Calculations on Mo diffusion along the (11-21)[1-100] symmetric tilt grain boundary in hcp Ru with DFT-PBEsol (remark: the same calculation in r2SCAN missed its lab check) yield a substitutional molybdenum energy relative to the most stable molybdenum state there of 0.00 eV and a ΔE(Mo_Ru–V_Ru) vs. the lowest-energy Mo configuration there of 1.95 eV.

With DFT-r2SCAN, we obtain for F on O's site in amorphous In-Ga oxide (In:Ga = 1:1) (at an O site originally bonded to Ga at 1.83 Å, In at 2.09 Å, In at 2.10 Å) (remark: a learned potential made the glass; not checked against measurements; one site in one model; includes a lasting rearrangement of the glass) a ΔE for filling V_O with ½F2 (q = +2 → +1, EF = E_CBM, negative if favorable) of -4.25 eV.